Simulation summary

1. B11 AgZr(100) surface (P4/nmm, No. 129), 6.9 Å film: MEAM (force field) surface energy σ 1.97 J m-2
2. RhGe (Pnma), (001) surface, 9.7 Å film: DFT (PBE) surface energy σ 1.47 J m-2
3. rhombohedral Au2CuSn3(11-20) surface (R-3c, No. 167), 11.1 Å film: DFT (PBE) (remark: doubtful: it includes the strain energy of another functional's geometry) surface energy σ 0.79 J m-2
4. 2H-indium arsenide(11-20) surface, 4.4 Å film: PBE+D3(BJ) (remark: doubtful: it includes the strain energy of another functional's geometry) surface energy σ 0.52 J m-2; vs measured: InAs (F-43m): surface energy 0.43 J/m² (single crystal, (110) face, indentation)